First-principles data

Calculations on Tl$_2$YBiSe$_4$ [P2/m, #10] with r²SCAN+rVV10 yield a valence-band separation E$_{v1}$ − E$_{v2}$ of 1.06 eV.

With r2SCAN, we obtain for Zr2Ti3Nb2 [C2/m] a bulk modulus of 107 GPa.

With r2SCAN, we obtain for SrY2Ge2 [P4/mbm] a spectral reflectance R(λ) at 450 nm of 50 %, a spectral reflectance R(λ) at 550 nm of 44 %, a spectral reflectance R(λ) at 633 nm of 45 % and a spectral reflectance R(λ) at 650 nm of 45 %.

Calculations on Zr$_5$Co$_2$Cu [I4/mcm, #140] with r2SCAN yield a mean Zr Bader volume of 16.6 Å³, a mean Co Bader volume of 20.5 Å³ and a mean Cu Bader volume of 22.5 Å³.